Calculated properties

DFT-PBE predicts that ZrTiGe₂Si₂ (space group P2) has a density of states within about 0.4 eV of the Fermi energy of 0.375 states/eV per atom.
optB88-vdW predicts that a P-for-C substitution (next to 3 Ti and 3 Zr) in ZrTi₂C₃ (space group P-3m1) (1 in 12) has a density of states within about 0.4 eV of the Fermi energy of 0.204 states/eV per atom.
DFT-PBE gives SiSn (space group R-3m) (remark: doubtful) a density of states within about 0.4 eV of the Fermi energy of 0.208 states/eV per atom.
AM05 gives neutral Ta on the Hf site in HfTaNb₂N₄ (space group P3m1) (32-atom cell) a density of states within about 0.4 eV of the Fermi energy of 0.255 states/eV per atom.
revPBE gives a Zr-for-Hf substitution in HfMoN₂ (space group P-6m2) (25% Zr) (remark: doubtful: differences from other cells or methods may come from unequal k-meshes, smearings or other settings) a density of states within about 0.4 eV of the Fermi energy of 0.543 states/eV per atom.
DFT-PBEsol gives a P-for-C substitution (site 1 of 3) in Ta₄VC₅ (space group R-3m) (20% P) a density of states within about 0.4 eV of the Fermi energy of 0.536 states/eV per atom.
PBE+D3(BJ) predicts that Ge3Si2C3 (space group P3m1) has a density of states within about 0.4 eV of the Fermi energy of 0.109 states/eV per atom.
DFT-PBEsol gives SnSi₃C₂Ge₂ (space group P3m1) (remark: doubtful) a density of states within about 0.4 eV of the Fermi energy of 0.120 states/eV per atom.